We ran r²SCAN on a (001)-oriented surface of tetragonal BaAg₂Hg₂O₄ (space group P4/nbm, No. 125) and found that its γ_surf is 0.65 J/m².
We ran HSE on ilmenite ZnSnO₃ and found that its first-stage gravimetric O₂ release capacity is 13.8 %.
When a native nickel interstitial in monoclinic Fe₇Ni₃ (space group C2/m, No. 12) is calculated with r²SCAN, the change in cell volume induced by one extra nickel atom is 17.5 Å3 and the Ni-induced change in net cell magnetic moment (one atom added) is 0.52 μ_B.
We ran r²SCAN on a (101̄4)-oriented surface of rhombohedral TiTaC₂ (space group R3̄m, No. 166) (remark: on (10−14), O next to Ta, H to C) and found that its r2SCAN dissociative adsorption energy of H₂O (adjacent fragments) is -0.73 eV.
When a (101̄)-oriented surface of monoclinic Zr₉C₄O₂ (space group C2/m, No. 12) is calculated with r²SCAN, the γ_surf is 1.62 J/m².
We ran r2SCAN, against HSE06's band edges on interstitial F in InGa3O6 (space group P-1) and found that its E_C − E_D is 1.98 eV, its acceptor level position above E_v is 1.78 eV and its ionization energy of the deepest defect level, measured from the nearer band edge is 1.78 eV.
When rhombohedral MgAl₁₀O₁₆ (space group R3m, No. 160) is calculated with HSE, the ρ is 3.65 g/cc and the decomposition energy ΔE_d (compound minus competing phases) is 28 meV atom⁻¹.
We ran a hydrogen-like model (on r2SCAN's band mass) on a tantalum dopant on a tin site in orthorhombic In₂SnO₅ (space group Pnma, No. 62) (remark: a hydrogen-like estimate) and found that its HSE06 depth of the defect's deepest level from the nearer band edge is 0.01 eV and its ionisation energy of the Ta donor (E_CBM − E_D) from HSE06 is 0.01 eV.